ordered In0.5Ga0.25Al0.25As (Cm, no. 8)
functional: SevenNet-l3i5 (machine-learned potential)
E_form: -0.33 eV/atom

beta-MoSi2 (P6222), (0001) surface, 4.4 Å film
functional: revPBE
vacuum work function: 4.06 eV
experiment: MoSi2 (I4/mmm): work function = 4.5 eV (approximate mid-value of reported values)